Y2Fe4Si3Ge [Amm2] (-2.4% biaxial strain in the (001) plane) was studied in r2SCAN, where its softest optical mode frequency at q = 0 (negative if unstable) equals 106.8 cm^-1.
Within r2SCAN, PtNb<sub>2</sub> [#140] is found to have a softest optical mode frequency at q = 0 (negative if unstable) of 89.90 cm^-1.
NiCuAg<sub>8</sub> [#65] was studied in EAM (force field), where its softest optical mode frequency at q = 0 (negative if unstable) equals 69.58 cm^-1.
CuSrTeF [#129] (+2.4% strain along the [100] axis, no transverse cell relaxation) was studied in PBEsol, where its softest optical mode frequency at q = 0 (negative if unstable) equals -27.49 cm^-1.